Computed values

* NiCu (P-6m2): DFT (LDA) (remark: doubtful) density of states within about 0.2 eV of the Fermi energy 0.776 states/eV per atom
* Hf2GeSiTe2 (P-4m2): DFT (r2SCAN) (remark: doubtful: it relaxed to a cell whose proportions differ from the given one's by over 8%) density of states within about 0.2 eV of the Fermi energy 0.220 states/eV per atom